{"formula": "AlH(CH3)2I* + TaI4* → Ta(CH3)I4* + AlH(CH3)I* on Al3Ta(110) (Al termination)", "xc": "r2SCAN+rVV10//rev-vdW-DF2", "remark": "the same calculation in rev-vdW-DF2 missed its lab check; a lower path, on which other bonds change too, may exist; no saddle, as the path falls straight to the products", "maximum energy along the proposed reaction path, relative to the separately adsorbed reactants [eV]": 1.51}
{"formula": "isolated neutral Sr–W diatomic system", "case": "lowest electronic state found, classical scattering by the repulsive part of the potential, by centre-of-mass energy", "xc": "scalar-relativistic LDA", "remark": "not checked against measurements", "MTCS at 100 eV [Å²]": 4.97, "MTCS at 300 eV [Å²]": 3.23, "MTCS at 1000 eV [Å²]": 1.84, "MTCS at 3000 eV [Å²]": 1.02}
{"formula": "a-Si3N4 with 4.3 NH2/nm² and 4.3 NH/nm²", "case": "reaction N-H* + Ru(EtCp)(dmpd) → N-Ru(EtCp)* + Hdmpd (Ru(EtCp)(dmpd) = (2,4-dimethylpentadienyl)(ethylcyclopentadienyl)ruthenium) at a full inhibitor layer of acetic acid (bound by AcOH + NH2* → C2H3O2* + NH3; 4.3 per nm²), less one molecule per cell,, 1.16 nm² cell", "xc": "r2SCAN+rVV10", "remark": "not checked against measurements; its edge-sharing tetrahedra may be unusually reactive; one patch of a glass that a learned potential made; the slab has a lower form", "ΔE, separated reactants → adsorbed products [eV]": 1.11, "ΔE_r for non-interacting reactants going to non-interacting products [eV]": 1.84}
{"formula": "amorphous InGaZnO4 of low density (4.75 g/cm³)", "case": "metal with a share of the trapped electrons at interstitial H (charge -1; with two electrons trapped on metals)", "xc": "DFT (r2SCAN)", "remark": "such values missed their lab check; a learned potential made the glass; most sites may ionize in a larger cell; some sites include a lasting rearrangement of the glass; most sites are probably less stable than at charge +1", "site-averaged magnitude of the ⁶⁷Zn NMR quadrupolar coupling C_Q (7 such Zn sites) [MHz]": 28.2, "smallest absolute ⁶⁷Zn NQCC (C_Q) of 7 sites with Zn in that position [MHz]": 16.3, "⁶⁷Zn C_Q magnitude (max of 7 Zn sites) [MHz]": 42.3, "1σ dispersion in the magnitude of C_Q (e²qQ/h) for ⁶⁷Zn over 7 zinc sites [MHz]": 9.9}
{"formula": "CH3Cl adsorbed on Si-terminated TiSi(210) (axes b < c < a)", "xc": "detailed balance with unit sticking on rev-vdW-DF2", "remark": "this method missed its lab check on binding energies", "lg(k_des/s⁻¹) at T = 200 °C": 8.2, "lg(k_des/s⁻¹) at T = 300 °C": 9.4, "lg(k_des/s⁻¹) at T = 400 °C": 10.1}
{"formula": "Mo(CO)6 on α-quartz SiO2(0001) with 9.7 geminal silanols per nm²", "case": "coverage 0.70 per nm², intact", "xc": "r2SCAN+rVV10", "remark": "this method missed its lab check", "E_ads (negative for stable adsorption) [eV]": -0.60}
{"formula": "decomposition of surface-bound RhCl(CO)2 to surface-bound Rh(CO)2 and Cl on Rh(111) with 6.0 coadsorbed CH3 per nm²", "case": "1.01 nm² cell", "xc": "rev-vdW-DF2", "remark": "the layer rearranges into a higher form than its reference, and a lower one may exist; the search may have missed a lower arrangement of the layer", "transition-state Rh–Cl bond length for the bond being broken [Å]": 2.87, "magnitude of the imaginary frequency at the transition state in the rigid-slab approximation [cm⁻¹]": 47, "net Bader charge on the adsorbate in the activated complex [e]": -0.57, "ZPE difference between transition state and initial state [eV]": -0.02}
{"formula": "unpassivated Ge(100) with a p(2×2) asymmetric-dimer structure compared to a-Al2O3 with 7.2 OH sites per square nanometer", "case": "initial uptake of SiH2Cl2 with no inhibitor, precursor at 10 Pa", "xc": "transition-state theory on r2SCAN+rVV10 (no better than guessing on published processes)", "remark": "this method missed its lab check on sticking probabilities; first steps on ideal surfaces, not a film's selectivity; one patch of a glass that a learned potential made; the limits are for a further step that takes 1 s or no time; the slab has a lower form; this approach missed its lab check on selectivity; uptake on Al2O3 may be too high", "log10(uptake rate on bare Ge / uptake rate on Al2O3) at 400 °C (lower bound)": -4.9, "log10(uptake rate on bare Ge / uptake rate on Al2O3) at 500 °C (lower bound)": -6.1, "log10(uptake rate on bare Ge / uptake rate on Al2O3) at 600 °C (lower bound)": -6.9, "high end of the range of log10(rate of uptake on adsorbate-free Ge / rate on Al2O3) at 400 °C": -3.2, "high end of the range of log10(rate of uptake on adsorbate-free Ge / rate on Al2O3) at 500 °C": -3.2, "high end of the range of log10(rate of uptake on adsorbate-free Ge / rate on Al2O3) at 600 °C": -3.0}
{"formula": "WC", "sg": "P-6m2", "case": "dissolved Li, rich limits set by the pure elements or spontaneous vacancies, ignoring other compounds", "xc": "PBEsol on r2SCAN geometries", "remark": "the same calculation in r2SCAN missed its lab check", "activation energy for W-vacancy-mediated diffusion at equilibrium under W-rich conditions, referenced to the most stable site [eV]": 11.17, "C-rich equilibrium activation enthalpy of diffusion via V_W, with its most stable site as the zero of energy [eV]": 10.19}
{"formula": "cubic C1 Nb1", "sg": "Fm-3m, #225", "case": "Co on the Nb site (Co_Nb), rich limits set by the pure elements or spontaneous vacancies, ignoring other compounds", "xc": "optB86b-vdW on r2SCAN geometries", "remark": "not checked against measurements", "solution energy of Co under Nb-rich conditions, relative to bulk Co [eV]": 2.61, "solution energy of Co under C-rich conditions, relative to bulk Co [eV]": 2.48}
{"formula": "amorphous Ga-Zn oxide (Ga:Zn = 5:1)", "case": "O atom (bonded to 3 Ga; 3.53 Å from the defect) at interstitial H (charge -1; as a hydroxyl; nearest metals Zn at 2.4 Å, Ga at 2.4 Å, Ga at 2.9 Å, Ga at 3.1 Å and Ga at 3.6 Å)", "xc": "HSE06 on r2SCAN geometries", "remark": "such values missed their lab check; a learned potential made the glass; metals trap two of the electrons, and in HSE06 such forms are almost never as stable as charge +1; includes a lasting rearrangement of the glass", "oxygen-17 quadrupolar coupling C_Q [MHz]": 5.84}
{"formula": "Ca-doped, O-deficient Pca2_1 HfO2 with Ca on 3.12% of cation sites and O vacancies on 1.56% (charge-compensating) plus 1.56% (uncompensated) of the O sites", "case": "stress-free, one quasi-random Hf31CaO62 cell, lowest unconstrained path found for polarization reversal in 32 formula units", "xc": "DFT (r2SCAN)", "remark": "not checked against measurements; a path that begins at a vacancy wasn't tried", "energy barrier for polarization reversal [meV per formula unit]": 59.9}